La₂NTe (space group P4/nmm, tetragonal) | r²SCAN+rVV10 | resistivity times mean free path along worst axis 105 ×10⁻¹⁶ Ω m²
NiPd2Se6 (space group C2/m) | r²SCAN+rVV10 | resistivity times mean free path along worst axis 43.2 ×10⁻¹⁶ Ω m²
Ga₄ZnNi₃Y₂ (space group P-4m2, tetragonal) | r2SCAN | resistivity times mean free path along worst axis 27.6 ×10⁻¹⁶ Ω m²
Sn₅Au₃Ca₂ (space group Cmc2₁, orthorhombic) | r2SCAN | resistivity times mean free path along worst axis 51.5 ×10⁻¹⁶ Ω m²